Calculated properties

WGeO4 (Pnna, #52), (010) plane strained biaxially by -1% | r2SCAN | conduction-band effective mass 1.46 m_0
KCoSi3O8 (P-1) | r2SCAN | magnetic moment per atom 0.00 μ_B/atom